{"compound": "GaB2P2Sb", "space_group": "P3m1", "method": "r2SCAN+D3(BJ)", "directionally averaged hole effective mass (harmonic mean) [m0]": 0.230}
{"compound": "C15 TaCr2", "method": "DFT-PBEsol", "bulk modulus K [GPa]": 263}